Simulation summary

an O vacancy in amorphous In-Ga-Zn oxide (In:Ga:Zn = 3:1:2), 168-atom sample no. 4, Fermi level at the conduction band minimum, against ½O2
functional: r²SCAN
remark: a learned potential made the glass; not checked against measurements; corrected for the glass's own relaxation
lowest formation energy plus long-range migration barrier (charge +2): 2.90 eV

H_i in a-InGaZnO4 (quench rate 270 K/ps), model 7 (168 atoms/cell), Fermi level at EC, reservoir ½H2
functional: r²SCAN
remark: a learned potential made the glass; the activation energy is too high, to judge by measurements
lowest formation energy plus long-range migration barrier (charge +1): 0.14 eV

a-In2O3 containing one V_O, sample mean, EF at the conduction-band edge, referenced to ½O2
functional: HSE06 (relaxed in HSE06)
remark: a learned potential made the glass; not checked against measurements
lowest formation energy plus long-range migration barrier (charge +2): 2.24 eV

V_O in a-In-Ga-O (In:Ga = 2:1), model 1 (180 atoms/cell), Fermi level at EC, reservoir ½O2
functional: r²SCAN
remark: a learned potential made the glass; not checked against measurements
lowest formation energy plus long-range migration barrier (charge +2): 2.65 eV

V_O in a-Ga-Zn-O (Ga:Zn = 1:1), model 6 (162 atoms/cell), Fermi level at EC, reservoir ½O2
functional: HISS
remark: a learned potential made the glass; not checked against measurements
lowest formation energy plus long-range migration barrier (charge +2): 6.25 eV

oxygen vacancy (V_O) in amorphous indium gallium zinc oxide with In:Ga:Zn = 2:1:3, sample mean, EF at the conduction-band edge, referenced to ½O2
functional: r²SCAN
remark: a learned potential made the glass; not checked against measurements
lowest formation energy plus long-range migration barrier (charge +2): 2.85 eV

interstitial H in amorphous Ga-Zn oxide (Ga:Zn = 5:1), 174-atom sample no. 8, Fermi level at the conduction band minimum, against ½H2
functional: HSE
remark: a learned potential made the glass; the activation energy is too high, to judge by measurements
lowest formation energy plus long-range migration barrier (charge +1): 1.23 eV

interstitial H in amorphous In-Ga-Zn oxide (In:Ga:Zn = 1:1:2), 162-atom sample no. 4, Fermi level at the conduction band minimum, against ½H2
functional: DD-PBE0
remark: a learned potential made the glass; the activation energy is too high, to judge by measurements
lowest formation energy plus long-range migration barrier (charge +1): 0.68 eV